compound & case & functional & remark & net Ru growth per cycle (100 °C) [atoms/nm²] \\
\hline
thermal ALD recipe for Ru on Ru(10-15) (pulse order: (EtC6H5)Ru(1,3-chd), CH3OH) & doses: 10 Pa for 2 s then 100 Pa for 10 s, with 5 s purges, PhEt: ethylbenzene, chd: 1,3-cyclohexadiene & a mean-field microkinetic model on rev-vdW-DF2 (worse than guessing on published processes) & this model missed its lab check; every site acts as a step edge in the model; the precursor already loosens a ligand as it lands; the model has no sink for the precursor's carbon, so any that stays limits growth; self-limited growth, with solid C favoured; growth that counts as self-limited may still rise with the dose & 0.73 \\